With r2SCAN meta-GGA, we obtain for an ordered alloy with Sn on 1 of 32 Si sites in Si (space group Fd-3m) (neutral Si31Sn cell of symmetry I-43m, in tension along [111], other stresses relaxed) an interatomic distance for the most elongated Si–Si neighbor pair under 12.5% tensile strain of 2.646 angstrom, an interatomic distance for the most elongated Si–Si neighbor pair under 15% tensile strain of 2.728 angstrom, an interatomic distance for the most elongated Si–Si neighbor pair under 17.5% tensile strain of 2.824 angstrom, an interatomic distance for the most elongated Si–Si neighbor pair under 20% tensile strain of 2.930 angstrom and an interatomic distance for the most elongated Si–Si neighbor pair under 22.5% tensile strain of 3.878 angstrom.